First-principles data

r2SCAN gives Co2Ni2Pt in I4/mmm, #139 a calculated band gap of 0.0 eV.
HSE06 gives Mg3HgAs16 in C2, #5 a calculated band gap of 0.8 eV.
r2SCAN predicts that La2Lu5Pd4 in I4/mmm, #139 has a calculated band gap of 0.0 eV.
HSE06 gives Ca5Ga6O14 in Cmc2_1, #36 a calculated band gap of 4.9 eV.
HSE06 predicts that phosphorus oxyfluoride in P-3m1, #164 has a calculated band gap of 8.0 eV.
HSE06 predicts that HgTe2 in P-421m has a calculated band gap of 1.1 eV.
r2SCANh predicts that MgAl2SiN4 in I-42m has a calculated band gap of 4.5 eV.
GW (G0W0 from r2SCAN) gives germanium monosulfide in Cmcm, #63 (start: r²SCAN) a calculated band gap of 1.1 eV. In experiments on GeS (Pnma), the band gap is 1.65 eV.